r2SCAN run on cubic strontium hafnate (space group Pm3̄m, No. 221), pressure: 12 GPa finished: B0 = 230 GPa
PBE+D3(BJ) run on InSbSe₂Te (space group R3m, No. 160) finished: B0 = 38 GPa
PBEsol run on SiGe (space group P6₃/mmc, No. 194) finished: B0 = 81 GPa
PET-OMat-S (machine-learned potential) run on Nb₂Ta₂HfN₅ (space group R3̄m, No. 166) finished: B0 = 282 GPa
PBEsol run on HgCs₂Se (space group Fm3̄m, No. 225), same cell size and shape as Cs₂HgTe finished: B0 = 8 GPa
PET-OMat-S (machine-learned potential) run on PbGe₇ (space group P3m1, No. 156) finished: B0 = 48 GPa
PET-OMat-S (machine-learned potential) run on lutetium dihydride (space group Fm3̄m, No. 225), same cell size and shape as LaH₂ finished: B0 = 19 GPa
MACE-MPA-0 (machine-learned potential) run on Hf3Si3N8 (space group R3) finished: B0 = 158 GPa